* SrAl2O4 [P21], -1.5% biaxial strain in the (010) plane, other dimensions held: HSE06 onset of strong absorption (10 per μm) 7.457 eV, reflectance at 589 nm 5.745 %, refractive index at 589 nm 1.631, extinction coefficient at 589 nm 0.000, refractive index at 193 nm 1.849, extinction coefficient at 193 nm 0.009; vs experiment: unstrained SrAl2O4 (P21): refractive index = 1.649 (at 589 nm, least principal value)